Computed values

Formula  Symmetry  System  Method  Remark  Result  lab value
NH₃-mediated hydrolytic Ge–Ge scission of Ge(GeH₃)(OH)₂-GeH₃, a cluster model for germanium, in water  -  3 added explicit waters, c(etchant) = 1 mol/L, along the associative path  ωB97M-V/SMD//B3LYP-D4  this method missed its lab check  ΔG(separated reactants → reactant complex) at 25 °C 18.5 kJ/mol; G(first intermediate, adduct) − G(separated reactants) at 25 °C 55.9 kJ/mol; ΔG‡ of TS2 (Ge–Ge scission, 25 °C) measured from the separated reactants 93.0 kJ/mol; Gibbs free energy of the second intermediate (bond cleaved, new group on the central atom) relative to the separated reactants at 25 °C 81.6 kJ/mol; TS3 free energy referenced to the free reactants (H transfer, 25 °C) 105.8 kJ/mol; relative Gibbs energy of the post-reaction complex (25 °C, separated reactants as zero) 9.5 kJ/mol  -
bare Si(100) slab with p(2×2) dimer buckling  -  C atom (in CH3Al; bonded to 3 H and Al) of reacted AlHMe2 (split into CH4Al (on Si) and CH3 (on Si)), θ = 0.85 nm⁻²  PBEsol ΔSCF on r2SCAN+rVV10 geometries  its lab check passed, but had no case like this; other products may be lower  C 1s binding energy (referenced to the vacuum level of the adsorbate-free surface, calibrated to one measured line) 288.78 eV  -
F_O defect in amorphous InGaZnO₄  -  original O-site coordination: 1 Ga + 2 Zn at 1.83, 1.93 and 1.96 Å, respectively  DD-PBE0  a learned potential made the glass; not checked against measurements; one site in one model  reaction energy E_r for occupying the vacant O site from ½F₂ (charge state going from 0 to +1, electron chemical potential at the CBM, negative if downhill) -3.92 eV; reaction energy E_r for occupying the vacant O site from ½F₂ (charge state going from +2 to +1, electron chemical potential at the CBM, negative if downhill) -4.10 eV  -
O-covered Rh(100) at a coverage of 27.9 O atoms/nm², starting from the clean surface  -  reaction 1/2 O2(g) → O(surface), 1.15 nm² surface cell  r2SCAN+rVV10  this method missed its lab check; a rebuilt layer, which a real surface needn't reach; its electronic state is in doubt  mean ΔE_rxn from zero up to this coverage -1.59 eV; ΔE_r averaged over the coverage interval starting at 20.9 nm⁻² and ending at this coverage -1.62 eV  -
N(CH₃)₃ adsorbed on the Ir (111) facet  -  -  detailed balance with unit sticking on optB88-vdW//rev-vdW-DF2  the same calculation in rev-vdW-DF2 missed its lab check on binding energies  log₁₀ of the desorption rate coefficient in s⁻¹ at 200 °C 2.7; log₁₀ of the desorption rate coefficient in s⁻¹ at 300 °C 5.2; log₁₀ of the desorption rate coefficient in s⁻¹ at 400 °C 6.9  -
InF3(01-12)  -  reaction InBr2* + F* + HBr(g) → InBr3* + HF(g) at a top In atom (originally bonded to 6 F), 1.17 nm² cell  HSE06-D3(BJ)//r2SCAN+rVV10  not checked against measurements; a state may be metastable  ΔE of ligand uptake -0.17 eV  -
Rh(CH₂CHCH₂)(CO)₂ + H → Rh(CO)₂ + CH₃CHCH₂ reaction with all species adsorbed on Al/Rh-terminated RhAl(110)  -  -  harmonic transition-state theory on r2SCAN+rVV10//rev-vdW-DF2  the same calculation in rev-vdW-DF2 missed its lab check on barriers; the saddle is only one stage's, and another may be higher; DFT didn't follow the whole path  log10 of the forward rate constant in s⁻¹ at 200 °C, per site at unit coverages 3.9; log10 of the forward rate constant in s⁻¹ at 300 °C, per site at unit coverages 5.4; log10 of the forward rate constant in s⁻¹ at 400 °C, per site at unit coverages 6.5; log10 k_b (s⁻¹ per site, unit coverages) at 300 °C 4.6  -
amorphous SiO₂ film surface with an areal OH density of 4.1/nm²  -  reaction O-H* + AlMe3 → O-AlMe2* + CH4 (AlMe3 = trimethylaluminium) at a full inhibitor layer of bis(dimethylamino)dimethylsilane (bound by SiMe2(NMe2)2 + H* → SiC4H12N* + C2H7N; 2.1 per nm²), less one molecule per cell,, 1.45 nm² supercell  r2SCAN+rVV10  one patch of a glass that a learned potential made; the reference layer relaxed to a lower form; the slab has a lower form  Bader charge of the reacting O atom at the transition state -1.57 e; Bader charge of the reacting H atom at the transition state 0.54 e; Bader charge of the reacting Al atom at the transition state 2.42 e; Bader charge of the reacting C atom at the transition state -0.69 e  -
reaction (Cp)* → cyclo[CCHCHCHCH]* + H* on Al-terminated θ-CuAl2(001)  -  -  rev-vdW-DF2  not checked against measurements  reaction energy for separately adsorbed reactants and products 0.01 eV  -
a 6-atom W cluster on bare θ-TaN(0001), ending in Ta  -  lowest heaped or upright form  DFT-PBEsol  -  minimum intra-cluster W-W bond length 2.47 Å; shortest interatomic distance to Ta in the surface 2.54 Å; Bader net charge on the supported cluster (positive = electron-deficient) -1.74 e; sum of the Hirshfeld spin moments of the cluster atoms 0.0 Bohr magnetons; adhesion energy relative to the free cluster frozen in its supported geometry (positive = bound) 21.84 eV  -
amorphous HfO2 between TiN(001) electrodes with 5.2 more O per nm²  -  added C atom (bonded to 1 N at 1.37 Å and 5 Ti at 2.08 to 2.24 Å; in the electrode's outer plane) at C on O's site (in the electrode's outer plane) in a stack  PBEsol ΔSCF on r2SCAN geometries  atoms' shifts narrowly missed their lab check; one small model of the interface; the stack has a lower, rebuilt form; includes a wider rearrangement of the stack; atoms move off their sites; the oxide's binding energies are probably too high  C 1s core-level binding energy referenced to E_F and calibrated against one experimental peak 283.67 eV  -
free-standing (100) film of 4 cation layers cut from body-centred tetragonal (P42/mnm) AlN  -  indexing cell: 5.3 × 5.3 × 3.1 Å, adsorbates: none  r2SCAN+rVV10  not checked against measurements  surface stress σ_s parallel to the 3.10 Å side of the cell (+ tensile, − compressive) -2.71 N/m; surface stress ⊥ 3.10 Å cell edge (+ tensile, − compressive) -3.08 N/m; magnitude of the surface shear stress along the 3.10 Å cell edge 0.00 N/m  -
SiClI on the Si-terminated (021) facet of TiSi₂ in the C49 structure (axis convention a < c < b)  -  -  rev-vdW-DF2  -  adsorbate net charge from Bader charge analysis -0.18 e; Δφ on adsorption at 1.36 nm² per adsorbate 0.09 eV; ω_max of the adsorbate (harmonic) 481 1/cm  -
Al(CH₃)Br₂(ads) on Al₃Ti(110) with Al termination  -  -  detailed balance with unit sticking on RPBE//rev-vdW-DF2  the same calculation in rev-vdW-DF2 missed its lab check on binding energies  log₁₀ of the desorption rate coefficient in s⁻¹ at 200 °C 7.2; log₁₀ of the desorption rate coefficient in s⁻¹ at 300 °C 8.9; log₁₀ of the desorption rate coefficient in s⁻¹ at 400 °C 10.0  -
0.25 ML O(hcp)/Ru(0001)-(2×2)  -  surface Ru atom (bonded to 9 Ru, and to Mo of the adsorbate; 1.2 Å below the adsorbate-free surface's top heavy atom) beside reacted Mo(C6H6)2 (split into C6H6Mo (on O and Ru) and C6H6 (with no bond to the surface)), θ = 0.99 nm⁻²  r2SCAN+rVV10  other products may be lower  smallest bonded Ru–Ru distance 2.57 Å; maximum Ru–Ru bond length 2.81 Å; Ru–Mo(ads) bond length 2.52 Å  -
5-atom Cu cluster on bare β-Si₃N₄(0001)  -  putative global minimum, unreacted with the surface  r2SCAN+rVV10  this method missed its lab check; the surface is metastable, as it has a lower form  cluster binding energy per atom vs. separated adatoms on the surface (positive = bound) 0.20 eV; detachment energy of one atom to an isolated adatom 0.28 eV; energy per atom relative to the bulk metal 0.26 eV; per-atom atomization energy of the supported cluster, to free atoms and the bare surface 3.87 eV; ΔE of fission into supported clusters of size 3 and 2 0.64 eV  -
RhCl⁻ formation through loss of neutral PF₃ in DEA to gaseous RhCl(PF₃)  -  -  PBE0-D3(BJ)//ωB97X-D3(BJ)  not checked against measurements; a ground state's spin is unsure  thermochemical threshold E_th(0 K) 0.40 eV  -
polar orthorhombic (Pca21) HfO2 with Y on 6.25% of the cation sites and Ta on 6.25% of the cation sites  -  (001) film at 0% biaxial strain, one quasi-random Hf28Y2Ta2O64 cell, single domain, axis 1 the long one and 3 along the polarization as counted from fluorite  DFT (LDA)  not checked against measurements  piezoelectric tensor component e33 -1.50 C m⁻²; piezoelectric tensor component e31 -1.29 C m⁻²; piezoelectric tensor component e32 -1.35 C m⁻²; piezoelectric tensor component e15 -0.15 C m⁻²; piezoelectric tensor component e24 0.74 C m⁻²  -
gas-phase reaction [VMe4]2 → 2 VMe4  -  -  PBE0-D3(BJ)  not checked against measurements; a ground state's spin is unsure; the dimer is a loose pair  Δ_dissH(298 K) 10.1 kJ/mol; ΔS_rxn at 298 K and 1 bar 157 J/(mol K)  -
amorphous HfO₂ film surface with an areal OH density of 6.7/nm²  -  reaction [I]* + Hf(NMe2)4 → NMe2* + [I]Hf(NMe2)3 (Hf(NMe2)4 = tetrakis(dimethylamido)hafnium) at a full inhibitor layer of iodoethane (bound by EtI → C2H5* + I*; 1.7 per nm²), 1.19 nm² supercell  HSE06-D3(BJ)//r2SCAN+rVV10  not checked against measurements; crowded by its periodic images; from a constrained structure, not a true saddle; one patch of a glass that a learned potential made; the constraint may raise the top  activation energy from the adsorbed state 0.45 eV  -
loss of Cl from Al(N(CH₃)₂)3Cl* to form Al(N(CH₃)₂)3* + Cl* on the Al-terminated (110) facet of γ-phase TiAl  -  -  harmonic transition-state theory on RPBE//rev-vdW-DF2  -  log10(k_f/s⁻¹) at 200 °C 6.4; log10(k_f/s⁻¹) at 300 °C 7.7; log10(k_f/s⁻¹) at 400 °C 8.6; log10 k_b (s⁻¹ per site, unit coverages) at 300 °C 5.6  -
Mo  Im3̄m  pair of substitutional aluminum (replacing molybdenum) and interstitial oxygen atoms, supercell with 108 lattice sites  PBEsol on rescaled r2SCAN geometries  not checked against measurements; the interaction reaches far, so further shells and periodic images may matter  binding energy (most stable structure identified, positive for attraction and negative for repulsion) 1.015 eV  -
diamond-cubic Ge  Fd-3m  Au on Ge's site  DD-RSH-CAM  an unsure finite-size correction; spin-orbit coupling matters here, and is left out; less sure for a partly filled d or f shell; a charge may not be stable; this method missed its lab check  (0/+) level relative to the valence band maximum 0.08 eV; donor ionization energy (0/+) 0.63 eV  Ge (Fd-3m): defect level above the valence band 0.05 eV (for Au, donor, substitutional), defect level below the conduction band 0.7 eV (for Au, donor)
MgO  Fm3̄m  under (110)[001] shear, all other stress components relaxed  DFT-r2SCAN  -  minimum acoustic wave modulus ρv_min² (21% shear strain) 47.5 GPa; minimum acoustic wave modulus ρv_min² (28% shear strain) 17.0 GPa  -